DFT results

Mo2CoNiSi2 (R-3m) was studied in PBEsol, where its electronic DOS in a window of about ±0.2 eV centered on the Fermi energy equals 0.665 states/eV per atom.
ZnCNi3 (Pm-3m, cubic) was studied in LDA, where its lowest ω_opt(Γ) (< 0 if imaginary) equals 147.8 1/cm.
A 2D slab of HSnPO3 (uniaxially strained in-plane by +1.5%, normal to a shortest lattice vector) was studied in PBEsol, where its CBM depth below vacuum equals 2.03 eV.
D03 Fe3Ga (Fm-3m) (spins ferromagnetic) was studied in TPSS (remark: doubtful: it includes the strain energy of another functional's geometry), where its formation energy from the elements equals -0.13 eV atom⁻¹.
ordered Sn0.5Ge0.5 (I-4m2, tetragonal) was studied in PW91, where its electronic DOS in a window of about ±0.2 eV centered on the Fermi energy equals 0.421 states/eV per atom and its average v_F equals 12.56 10⁵ m/s.
Within r2SCAN+D3(BJ), W2SSe2Te (P3m1, trigonal) (ordered P3m1 structure with 17% unlike-atom pairs) (remark: doubtful: the gap is so narrow that the bands may be crossed or inverted) is found to have a calculated bandgap energy of 0.08 eV.
Within PBEsol, ZrSi3O8 (P3, trigonal) (under 1.5 GPa) is found to have an electron effective mass m* of 0.62 m_0.
Within HSE06@PBE, ordered MoS0.75Se1.25 (Pm, monoclinic) (+1% uniaxial strain parallel to [100]) is found to have a calculated lowest direct bandgap of 1.639 eV.